Calculated properties

## N-incorporated SiO2 on Si(001), added S atom (bonded to 2 Si at 2.12 to 2.16 Å with an angle of 110°; 0.4 Å into the Si from the interface) at a regular Si-Si bond with added S (charge 0; 0.9 Å into the Si from the interface) in a stack
r2SCAN ΔSCF on HSE06 geometries results
remark: atoms' shifts narrowly missed their lab check; one small model of the interface
S 2p3/2 BE (vs. Si VBM, calibrated to one measured peak): 161.36 eV

## WSi2 (I4/mmm, #139), 0.2 at.% excess Si
RPBE + dilute-defect thermodynamics results
remark: the same calculation in r2SCAN missed its lab check on diffusion in compounds; a lower path may exist; may not be converged with the cell's size
Arrhenius activation energy of D⊥c for the Si antisite-vacancy pair at 300 °C, including defect formation and migration: 5.06 eV
effective activation energy for divacancy-mediated diffusion in the basal plane at 300 °C (formation + migration): 6.12 eV
effective activation energy for W interstitial-mediated diffusion in the basal plane at 300 °C (formation + migration): 12.26 eV

## lone Ta adatom on pristine Ge(100) (asymmetric dimers, p(2×2) periodicity)
transition-state theory on PBEsol with r2SCAN+rVV10's prefactor results
remark: the same calculation in r2SCAN+rVV10 missed its lab check on barriers; it lies within the top layers, so is no ordinary adatom; assumes that the spin changes freely along the path
hop frequency per pathway in the easiest direction at 25 °C: 3.3e-32 s⁻¹
hop frequency per pathway in the easiest direction at 100 °C: 2.6e-23 s⁻¹
hop frequency per pathway in the easiest direction at 250 °C: 3.6e-13 s⁻¹
hop frequency per pathway in the easiest direction at 400 °C: 1.5e-07 s⁻¹

## scission of surface-bound HCOOH into surface-bound HCO and OH on Ru(0001) predosed with F to 11.8 atoms/nm², 1.02 nm² cell
rev-vdW-DF2 results
remark: this method missed its lab check on clean surfaces' barriers; the barrier may be too high, as the path starts above the reactants' lowest state
activation energy from the adsorbed reactant: 2.03 eV
Ea of the reverse step, with the products adsorbed apart as the reference: 0.44 eV
transition-state energy relative to the gas-phase reactant: 0.68 eV
transition-state energy relative to that on the clean surface, both referenced to the gas phase: 1.26 eV

## cation-codoped polar orthorhombic ZrO2 containing Sr (6.25% of cation sites) and Nb (12.5% of cation sites), stress-free, one quasi-random Zr26Nb4Sr2O64 cell, uniform polarization reversal through the tetragonal structure
HSE06 on r2SCAN+rVV10 geometries results
remark: not checked against measurements; the tetragonal structure is distorted
energy barrier to polarisation reversal, ΔEb: 24.7 meV per formula unit

## GaInZnO4 (R3m, #160), point defect W_In, ordered model, charge +3
r2SCAN + T-matrix results
remark: not checked against measurements; the defect's scattering is probably a little low; a charged defect's resonance can depend on the cell's size; the change in the bonds probably reaches beyond the atoms calculated; the real, disordered material conducts heat much less well
lowest phonon scattering resonance frequency (sharp or broad) from phase-shift analysis: 1.6 THz

## cubic Y2O3, nearest-neighbor N_O–N_O pair, charge +4, C1 symmetry
PBEsol at r2SCAN's lattice results
nitrogen–nitrogen bond distance in the defect centre: 1.140 Å

## otherwise Cl-terminated Si(001)-(2×1), reaction InCl3(g) → InCl2* + Cl* (dissociative adsorption) at the two atoms of one dimer (bare Si and bare Si), 2.36 nm² cell
r2SCAN+rVV10 results
remark: not checked against measurements
E_rxn (product vs. separated reactants): -2.92 eV

## AlN, point defect Hf_Al, charge -1, spin 1, about Cs symmetry, nucleus: N with 4 Al at 1.84 to 1.91 Å, 3.53 Å from the atom with the most spin
DD-PBE0 on HSE06 geometries results
remark: the ground state is unsure
isotropic hyperfine parameter A_iso of ¹⁴N: 26.7 MHz
¹⁴N dipolar HFCC A_dip (A∥ = A_iso + 2A_dip): 1.65 MHz
¹⁴N nuclear quadrupole coupling constant: -0.38 MHz
spin-up minus spin-down electron count in the atom's Voronoi cell: 0.105 electrons

## zincblende ZnS, nearest-neighbor Ag_Zn–Al_Zn pair, charge 0, atom: Ag with 4 S at 2.48 to 2.51 Å, part of the defect
PBEsol ΔSCF on r2SCAN geometries results
remark: such values missed their lab check, which had only other elements
Ag 3d XPS chemical shift vs. Ag on the Zn site (q = -1): 0.45 eV

## ZrHfO4 (Pc, #7), nearest-neighbor Ga_Hf–V_O pair, on the O site with 2 Hf + 1 Zr neighbours at a mean 2.11 Å, net spin 0 μB at charge -1 and 1 μB at charge -2
r²SCAN results
remark: the host also self-traps holes; such values missed their lab check
free-to-bound emission linewidth at 0 K (hole capture in charge state -2): 0.43 eV

## amorphous In-Ga-O with In:Ga = 3:1, O atom (bonded to 3 In; 2.83 Å from the defect) at interstitial H (charge -1; as a hydroxyl; nearest metals Ga at 2.3 Å, In at 2.7 Å, In at 2.8 Å, In at 2.9 Å and In at 3.1 Å)
LAK on r2SCAN geometries results
remark: such values missed their lab check; a learned potential made the glass; metals trap two of the electrons, and in HSE06 such forms are almost never as stable as charge +1; includes a lasting rearrangement of the glass
¹⁷O quadrupolar coupling constant C_Q: 5.11 MHz

## MFM capacitor at 0 V (ferroelectric: tetragonal P4mm BaTiO3 (001), both electrodes: Pt (001)), 17 cation planes thick, ending in TiO2, fcc Pt strained to fit the film, abrupt single-domain model, with Sn in place of all the outermost cations at its top interface, polarized toward the top interface
r2SCAN+rVV10 results
remark: not checked against measurements; carriers spilled into the film in r2SCAN+rVV10, so barriers and fields reflect a pinned band edge, not the interface in the reference capacitor
change in electron barrier height at the top interface relative to the stoichiometric interface: 1.93 eV

## Zn7MgSe8 (F-43m, #216), point defect Rh_Zn, an ordered alloy, on the 4b site with 4 Se neighbours at a mean 2.47 Å
r²SCAN results
remark: the spin is unsure
local magnetic moment on the Rh atom in charge state 0, within its PAW sphere: 1.89 μ_B
local magnetic moment on the Rh atom in charge state -1, within its PAW sphere: 1.47 μ_B

## NbB2 (P6/mmm, #191), vacancy-assisted palladium migration, on Nb's site, paired with a vacancy of Nb
RPBE on r2SCAN geometries results
remark: the same calculation in r2SCAN missed its lab check; an upper bound
activation energy of diffusion at a fixed vacancy concentration: 4.70 eV

## Al3GaP4 (P-43m, #215), point defect Mn_Al, an ordered alloy
r2SCAN with HSE06 band edges results
remark: less sure for a partly filled d or f shell; this method missed its lab check
(0/+1) level relative to the valence band maximum: 0.44 eV
donor ionization energy (0/+1): 1.86 eV
acceptor ionization energy (-1/0): 0.81 eV
(-1/0) level's depth below the conduction band minimum: 1.49 eV